Zr₃N₄ (100) (I4₁32, No. 214) | r²SCAN (remark: on (100), C next to Zr, H to N and Zr) | activation barrier Ea for dissociative adsorption of CH₄(g) calculated with the r2SCAN functional: 0.76 eV | r2SCAN CH₄* dissociation barrier: 0.94 eV | r2SCAN saddle-point energy for CH₄ dissociation: 0.76 eV
W₈Cr₇BeSr₁₆O₄₈ (C2, No. 5) | r2SCAN+U | formation energy from the elements: -2.8 eV/atom
TcZr₃Y₁₁NaO₂₄ (P1, No. 1) | r²SCAN | calculated energy band gap: 0.9 eV
Sc2CO (R-3m) | r²SCAN | bulk modulus B: 174 GPa